DFT results

Crystal & Symmetry & Functional & Volume [Å³ per atom] \\
\hline
Re2AuPdN4 & P-6m2 & r2SCAN & 11.4 \\
O$_{9}$ScV$_{3}$ & C2/m, #12 & r2SCAN+U & 11.8 \\
N$_{14}$O$_{8}$Si$_{15}$ & Pc, #7 & r2SCAN & 11.8 \\
MoGa32Sn7Sb16Te8 & P-42m & r2SCAN+rVV10 & 28.9 \\